tetragonal CaPdN (P4₂/mmc) (in the CaNiN lattice) was studied in DFT (r2SCAN) (remark: doubtful: two programs disagree under PBEsol), where its Drude plasma energy ħω_p along the c axis equals 1.040 eV and its ρλ product along [001] equals 309.2 10⁻¹⁶ Ω m².

Ti2MoCu (P4/mmm) was studied in DFT (PBEsol) (remark: doubtful), where its Drude plasma energy ħω_p along the c axis equals 4.619 eV.

Within DFT (r2SCAN), rhombohedral V₄Pt (R3̄m) (remark: doubtful) is found to have a Drude plasma energy ħω_p along the c axis of 4.579 eV.

Within DFT (r2SCAN), Sr2PdCuAs2 (P-6m2) (remark: doubtful: two programs disagree under PBEsol) is found to have a Drude plasma energy ħω_p along the c axis of 0.116 eV and a ρλ product along [001] of 27300 10⁻¹⁶ Ω m².

NiRh5 (P-6m2) was studied in DFT (PBEsol), where its Drude plasma energy ħω_p along the c axis equals 5.848 eV, its direction-averaged resistivity scaling figure of merit (ρ0λ) equals 4.818 10⁻¹⁶ Ω m², its bulk resistivity × MFP, basal plane equals 4.650 10⁻¹⁶ Ω m², its ρλ product along [001] equals 5.194 10⁻¹⁶ Ω m², its polycrystalline Poisson's ratio ν (Hill average) equals 0.324 and its polycrystalline longitudinal elastic wave velocity vl equals 5.912 km/s.

Within DFT (PBEsol), tetragonal NbCu₂Pt (P4/mmm) (remark: doubtful) is found to have a Drude plasma energy ħω_p along the c axis of 4.159 eV and a ρλ product along [001] of 9.338 10⁻¹⁶ Ω m².

Within DFT (PBEsol), tetragonal Pt₂RhCu₃ (P4/mmm) is found to have a Drude plasma energy ħω_p along the c axis of 4.836 eV, a direction-averaged resistivity scaling figure of merit (ρ0λ) of 6.774 10⁻¹⁶ Ω m², a bulk resistivity × MFP, basal plane of 5.645 10⁻¹⁶ Ω m², a ρλ product along [001] of 11.29 10⁻¹⁶ Ω m², a polycrystalline Poisson's ratio ν (Hill average) of 0.361 and a polycrystalline longitudinal elastic wave velocity vl of 4.650 km/s.

tetragonal Ca₂La₂Ru (P4/mmm) was studied in DFT (r2SCAN) (remark: doubtful), where its Drude plasma energy ħω_p along the c axis equals 2.440 eV and its ρλ product along [001] equals 34.23 10⁻¹⁶ Ω m².

rhombohedral Hf₂CS (R3̄m) was studied in DFT (LDA) (remark: doubtful), where its Drude plasma energy ħω_p along the c axis equals 1.522 eV and its ρλ product along [001] equals 82.77 10⁻¹⁶ Ω m².

Within DFT (PBEsol), rhombohedral La₂NiSi (R3m) (remark: doubtful) is found to have a Drude plasma energy ħω_p along the c axis of 2.494 eV and a ρλ product along [001] of 29.42 10⁻¹⁶ Ω m².

tetragonal MoPtNi₂ (I4/mmm) was studied in DFT (r2SCAN) (remark: doubtful), where its Drude plasma energy ħω_p along the c axis equals 2.798 eV.

Within DFT (r2SCAN), tetragonal VCuAl (I4mm) (in the TaCuAl lattice) (remark: doubtful) is found to have a Drude plasma energy ħω_p along the c axis of 1.755 eV.

Within DFT (PBEsol), hexagonal VZn₂ (P6/mmm) (in the VCu₂ lattice) is found to have a Drude plasma energy ħω_p along the c axis of 7.648 eV, a direction-averaged resistivity scaling figure of merit (ρ0λ) of 6.386 10⁻¹⁶ Ω m², a bulk resistivity × MFP, basal plane of 10.44 10⁻¹⁶ Ω m² and a ρλ product along [001] of 3.595 10⁻¹⁶ Ω m².

Within DFT (r2SCAN), tetragonal Hf₂PdSb₃ (P4̄m2) (remark: doubtful) is found to have a Drude plasma energy ħω_p along the c axis of 1.498 eV and a ρλ product along [001] of 76.29 10⁻¹⁶ Ω m².

tetragonal Au₅Al (P4/mmm) was studied in DFT (PBEsol) (remark: doubtful), where its Drude plasma energy ħω_p along the c axis equals 6.254 eV.

Within DFT (PBEsol), tetragonal SrAu₂Al₂ (I4/mmm) (remark: doubtful) is found to have a Drude plasma energy ħω_p along the c axis of 4.655 eV.

TiRh2Zn (Pmmm) was studied in DFT (PBEsol), where its Drude plasma energy ħω_p along the c axis equals 1.106 eV, its direction-averaged resistivity scaling figure of merit (ρ0λ) equals 38.56 10⁻¹⁶ Ω m², its bulk resistivity × MFP, basal plane equals 28.77 10⁻¹⁶ Ω m², its ρλ product along [001] equals 120.7 10⁻¹⁶ Ω m², its polycrystalline Poisson's ratio ν (Hill average) equals 0.332 and its polycrystalline longitudinal elastic wave velocity vl equals 5.719 km/s.

Within DFT (PBEsol), tetragonal SrCuO₂ (remark: doubtful) is found to have a Drude plasma energy ħω_p along the c axis of 0.411 eV.

Within DFT (PBEsol), rhombohedral BaCu₂In (R3̄m) (remark: doubtful) is found to have a Drude plasma energy ħω_p along the c axis of 2.654 eV and a ρλ product along [001] of 33.86 10⁻¹⁶ Ω m².

tetragonal SrLiO₂ (P4/mmm) was studied in r2SCAN+D3(BJ)-ATM (remark: doubtful), where its Drude plasma energy ħω_p along the c axis equals 0.681 eV and its ρλ product along [001] equals 133.9 10⁻¹⁶ Ω m².

trigonal Sc₂ZrN₃ (P3̄m1) was studied in DFT (PBEsol) (remark: doubtful: two programs disagree under PBEsol), where its Drude plasma energy ħω_p along the c axis equals 3.790 eV.

Within DFT (PBEsol), Sc2OS (R-3m) (remark: doubtful) is found to have a Drude plasma energy ħω_p along the c axis of 1.207 eV and a ρλ product along [001] of 108.2 10⁻¹⁶ Ω m².

Within DFT (PBEsol), trigonal BaScPd₂Ga₂ (P3̄m1) (remark: doubtful) is found to have a Drude plasma energy ħω_p along the c axis of 2.850 eV.

La3CaMg2 (P4/mmm) was studied in DFT (r2SCAN) (remark: doubtful), where its Drude plasma energy ħω_p along the c axis equals 0.755 eV.

tetragonal NbAg₂Cu (P4/mmm) was studied in DFT (r2SCAN), where its Drude plasma energy ħω_p along the c axis equals 5.192 eV, its direction-averaged resistivity scaling figure of merit (ρ0λ) equals 12.99 10⁻¹⁶ Ω m², its bulk resistivity × MFP, basal plane equals 14.99 10⁻¹⁶ Ω m² and its ρλ product along [001] equals 10.26 10⁻¹⁶ Ω m².

tetragonal AgSn₃ (P4/mmm) was studied in DFT (PBEsol) (remark: doubtful), where its Drude plasma energy ħω_p along the c axis equals 8.403 eV, its ρλ product along [001] equals 8.352 10⁻¹⁶ Ω m², its polycrystalline transverse sound velocity equals 0.963 km/s and its θD^el equals 113.4 K.

SrLa3Zn2 (P4/mmm) was studied in DFT (r2SCAN) (remark: doubtful), where its Drude plasma energy ħω_p along the c axis equals 2.133 eV.

Within DFT (PBEsol), rhombohedral BaPdNiSi (R3m) (in the BaPdNiGa lattice) (remark: doubtful) is found to have a Drude plasma energy ħω_p along the c axis of 1.761 eV.

tetragonal SrAu₂Sn₂ (I4/mmm) (in the SrAu₂Al₂ lattice) was studied in DFT (r2SCAN) (remark: doubtful), where its Drude plasma energy ħω_p along the c axis equals 5.197 eV.

Within DFT (PBEsol), BaSrPdGa (R3m) (remark: doubtful) is found to have a Drude plasma energy ħω_p along the c axis of 2.758 eV and a ρλ product along [001] of 27.38 10⁻¹⁶ Ω m².

tetragonal CaY₂InC (P4/mmm) was studied in DFT (PBEsol) (remark: doubtful), where its Drude plasma energy ħω_p along the c axis equals 2.221 eV and its ρλ product along [001] equals 24.72 10⁻¹⁶ Ω m².

tetragonal TiCuAl (P4/nmm) was studied in DFT (PBEsol) (remark: doubtful), where its Drude plasma energy ħω_p along the c axis equals 3.596 eV.